When a vacuum-separated HfO$_2$ ($\bar{1}$01) slab containing 4 cation layers and constructed from the monoclinic structure (space group P21/c) (no adsorbates) is calculated with r2SCAN+rVV10 (remark: not checked against measurements; the film left that phase as it relaxed, and what it became depends on the search), the excess energy per surface area (mean of both faces, relative to the crystal) is 1.744 J/m², the energy relative to the bulk monoclinic (P21/c) phase is 944.1 meV per cation and the magnitude of the difference between its faces' vacuum levels is 0.00 eV.

When a free-standing (001) film of 2 cation layers cut from non-polar orthorhombic (Pbcn) ZrO2 (indexed on a 5.0 × 5.6 × 5.2 Å cell, bare) is calculated with PBEsol on r2SCAN+rVV10 geometries (remark: not checked against measurements; the Pbcn crystal isn't quite a minimum; the film left that phase as it relaxed, and what it became depends on the search), the excess energy per surface area (mean of both faces, relative to the crystal) is 1.168 J/m², the energy relative to the bulk monoclinic (P21/c) phase is 1188.6 meV per cation and the magnitude of the difference between its faces' vacuum levels is 0.00 eV.